{"formula": "clean AlN(000-1)-2×2 with Al adatoms", "case": "neutral Sc atom on Al's site, 1.00 nm² cell", "xc": "rev-vdW-DF2//r2SCAN+rVV10", "remark": "r2SCAN+rVV10 missed its lab check", "E_seg (layer 6 → adatom site), negative if favorable [eV]": -1.85, "energy change on moving the atom from the sixth layer to the second layer [eV]": -1.31, "segregation energy from the sixth to the fourth atomic layer, negative if favourable [eV]": -0.02}